Calculated properties

When orthorhombic YGeTe4 (space group Cmc21) is calculated with r2SCAN+rVV10, the field gradient Vzz (Y) is -1.64 ×10²¹ V/m², the field gradient's asymmetry (Y) is 0.10, the field gradient Vzz (Ge) is -6.34 ×10²¹ V/m², the field gradient's asymmetry (Ge) is 0.26, the quadrupole coupling size (Ge) is 30.0 MHz and the highest NQR line (Ge) is 4.98 MHz.
When monoclinic silver mercury palladium fluoride AgHg2PdF8 (space group P2/m) is calculated with r2SCAN, the electrons per atom (filled shells, F 2p) is 5.6 and the band centre from the valence band top (filled shells, F 2p) is -4.34 eV.
When AgPdF6 (space group P-1) is calculated with r2SCAN, the electrons per atom (filled shells, Ag 4d) is 9.3, the band centre from the valence band top (filled shells, Ag 4d) is -2.34 eV, the electrons per atom (filled shells, Pd 4d) is 7.5, the band centre from the valence band top (filled shells, Pd 4d) is -3.71 eV, the electrons per atom (filled shells, F 2p) is 5.5 and the band centre from the valence band top (filled shells, F 2p) is -3.23 eV.
We ran r2SCAN on orthorhombic zirconium copper boride Zr2CuB2 (space group Cmmm) and found that its interband ε2 (0.5 eV) is 41, its interband ε2 (0.75 eV) is 25, its interband ε2 (1 eV) is 19, its interband ε2 (1.25 eV) is 18, its interband ε2 (1.5 eV) is 15 and its interband ε2 (2 eV) is 12.